Simulation summary

r2SCAN on HSE06 geometries gives palladium incorporated on the hafnium sublattice (Pd_Hf) in monoclinic hafnium oxide (charge -1, spin 1/2, about C1 symmetry, nucleus: O with 3 Hf at 2.14 to 2.29 Å and 1 Pd at 2.19 Å, 2.19 Å from the atom with the most spin) (remark: in a test radical the isotropic part was over 25% off the all-electron value) an isotropic ¹⁷O hyperfine coupling a of -12.0 MHz and an axial ¹⁷O hyperfine coupling b (A∥ = a + 2b) of -2.19 MHz.